Computed values

Q: What does rev-vdW-DF2 give for the band of the Si-O stretch of OH bonded to Hf and Si (one mode per cell) at the reacting site after the step Hf-O-H* + SiH(NMe2)3 → Hf-O-SiH(NMe2)2* + HNMe2 (earlier: HfCl4 binds at O-H and loses Cl as HCl, then H2O replaces the grafted group's Cl with OH, releasing HCl (three times)) on α-cristobalite SiO2(101) with 4.9 single silanols per nm² (1.6 nm² cell) (remark: such values missed their lab check in r2SCAN+rVV10; the product may have lower forms)?
A: The ν̃_harm is 816 cm^-1.